Computed values

Formula; Symmetry; Case; Functional; Remark; Result
ZrVS3Se; Pm; -; LDA; -; "density of electronic states g(E) within roughly 0.2 eV on either side of the Fermi level 0.578 states/eV per atom; spin polarization near EF 81.47 %; largest atomic spin magnetic moment 0.972 μB"
Ni4Pt4RuFe; P4mm; (110)-plane biaxial strain: +1.5%, cell clamped out of plane; PBEsol; -; "density of electronic states g(E) within roughly 0.2 eV on either side of the Fermi level 1.396 states/eV per atom; spin polarization near EF -39.95 %; largest atomic spin magnetic moment 2.855 μB; ΔE vs. the undeformed cell 9.355 meV per atom; mean biaxial stress (tension positive) 7.541 GPa"
AgUSb2; P4/nmm; -; PBEsol+SOC; -; "density of electronic states g(E) within roughly 0.2 eV on either side of the Fermi level 1.574 states/eV per atom; largest atomic spin magnetic moment 1.898 μB; maximum absolute m_orb over all atomic sites 2.733 μB"
Cr2Ti2C3; R-3m; -; HSE06; doubtful: a missing or small moment may come from starting with too little spin, or none; density of electronic states g(E) within roughly 0.2 eV on either side of the Fermi level 0.525 states/eV per atom
Ir2Cu3Al3; P3m1; +1.5% biaxial strain in the (0001) plane, other dimensions held; r²SCAN; -; density of electronic states g(E) within roughly 0.2 eV on either side of the Fermi level 0.291 states/eV per atom
Ni4ZrSb; F-43m; (001)-plane biaxial strain: +2.4%, cell clamped out of plane; HSE06; -; "density of electronic states g(E) within roughly 0.2 eV on either side of the Fermi level 0.143 states/eV per atom; spin polarization near EF -1.65 %; largest atomic spin magnetic moment 0.491 μB"
CuNpPO; P4/nmm; -; BLYP; -; "density of electronic states g(E) within roughly 0.2 eV on either side of the Fermi level 1.315 states/eV per atom; spin polarization near EF 95.46 %; largest atomic spin magnetic moment 3.216 μB"
Ni4GeS4Se; R3m; -; N12; -; density of electronic states g(E) within roughly 0.2 eV on either side of the Fermi level 0.604 states/eV per atom
Sn4Sc2Y; Immm; -; LDA; -; density of electronic states g(E) within roughly 0.2 eV on either side of the Fermi level 0.520 states/eV per atom
Ti3Nb3Pb2; R32; -; WC; -; "density of electronic states g(E) within roughly 0.2 eV on either side of the Fermi level 1.627 states/eV per atom; largest atomic spin magnetic moment 0.001 μB"
CuCs2H4; I4/mmm; -; PBEsol; -; "density of electronic states g(E) within roughly 0.2 eV on either side of the Fermi level 0.456 states/eV per atom; spin polarization near EF 3.60 %; largest atomic spin magnetic moment 0.129 μB"
RuTiZrHfN4; P2/m; (001)-plane biaxial strain: +4.5%, cell clamped out of plane; r²SCAN; -; "density of electronic states g(E) within roughly 0.2 eV on either side of the Fermi level 0.791 states/eV per atom; ΔE vs. the undeformed cell 74.32 meV per atom; mean biaxial stress (tension positive) 22.49 GPa"
Pt; R-3m; +2% biaxial strain in the (0001) plane, other dimensions held; HSE06; -; "density of electronic states g(E) within roughly 0.2 eV on either side of the Fermi level 1.275 states/eV per atom; mean magnitude of the group velocity on the Fermi surface 5.060 10⁵ m/s; ΔE vs. the undeformed cell 23.78 meV per atom; mean biaxial stress (tension positive) 11.47 GPa"
Ca4SiGe3; Cm; -; HSE06; -; density of electronic states g(E) within roughly 0.2 eV on either side of the Fermi level 0.323 states/eV per atom
Zr3Mg5; I4/mmm; -; WC; -; density of electronic states g(E) within roughly 0.2 eV on either side of the Fermi level 1.042 states/eV per atom
Ni2RhCo7; P3m1; -; r²SCAN; -; "density of electronic states g(E) within roughly 0.2 eV on either side of the Fermi level 0.768 states/eV per atom; spin polarization near EF -60.74 %; largest atomic spin magnetic moment 1.972 μB"
Sn6NO; R-3; -; HSE06; -; density of electronic states g(E) within roughly 0.2 eV on either side of the Fermi level 0.493 states/eV per atom
YLu2Cu3; P4/mmm; on the lattice of YLu2Au3; mBEEF; -; density of electronic states g(E) within roughly 0.2 eV on either side of the Fermi level 0.533 states/eV per atom
Ga2IrSr2; C2/m; -; PBEsol; -; density of electronic states g(E) within roughly 0.2 eV on either side of the Fermi level 0.607 states/eV per atom
Ag2PdSn; P21/m; +1.5% shear strain between [010] and [100]; PBEsol; -; "density of electronic states g(E) within roughly 0.2 eV on either side of the Fermi level 0.352 states/eV per atom; ΔE vs. the undeformed cell 0.152 meV per atom; shear stress 0.185 GPa"
Nb4Ti; C2/m; under uniaxial strain of -0.8% in the [100] direction; PBEsol; -; "density of electronic states g(E) within roughly 0.2 eV on either side of the Fermi level 1.489 states/eV per atom; ΔE vs. the undeformed cell 0.512 meV per atom; uniaxial tensile stress (negative in compression) -0.945 GPa"
FeV2; P-3m1; -; r²SCAN; doubtful: a missing or small moment may come from starting with too little spin, or none; "density of electronic states g(E) within roughly 0.2 eV on either side of the Fermi level 0.988 states/eV per atom; mean magnitude of the group velocity on the Fermi surface 3.030 10⁵ m/s"
Ta2AlC; P63/mmc; at 15 GPa; r²SCAN; -; density of electronic states g(E) within roughly 0.2 eV on either side of the Fermi level 0.281 states/eV per atom
AlCuTi4; P4/mmm; -; LDA; -; density of electronic states g(E) within roughly 0.2 eV on either side of the Fermi level 0.914 states/eV per atom